Computed values

Ba2MnAs2 in Ibam / r2SCAN+rVV10 / bulk modulus divided by modulus of rigidity 2.09 / longitudinal wave velocity 3.66 km/s / shear wave velocity 1.98 km/s / average sound velocity 2.21 km/s / Debye temperature 211 K / minimal lattice thermal conductivity (k_min) 0.43 W/(m·K)
tetragonal Sc2Sr2Si2O in I4/mmm, no. 139 / r²SCAN (remark: metallic, and in good metals electrons carry most of the heat) / bulk modulus divided by modulus of rigidity 1.28 / longitudinal wave velocity 5.98 km/s / shear wave velocity 3.70 km/s / average sound velocity 4.08 km/s / Debye temperature 431 K / minimal lattice thermal conductivity (k_min) 0.94 W/(m·K)
monoclinic Sn2AgAs3 in Cc, no. 9 / r2SCAN+rVV10 (remark: metallic, and in good metals electrons carry most of the heat) / bulk modulus divided by modulus of rigidity 2.59 / longitudinal wave velocity 3.93 km/s / shear wave velocity 1.99 km/s / average sound velocity 2.23 km/s / Debye temperature 220 K / minimal lattice thermal conductivity (k_min) 0.48 W/(m·K)
tetragonal Zn3HfSc2 in P4/mmm, no. 123 / r²SCAN (remark: metallic, and in good metals electrons carry most of the heat) / bulk modulus divided by modulus of rigidity 1.85 / longitudinal wave velocity 4.79 km/s / shear wave velocity 2.69 km/s / average sound velocity 2.99 km/s / Debye temperature 339 K / minimal lattice thermal conductivity (k_min) 0.82 W/(m·K)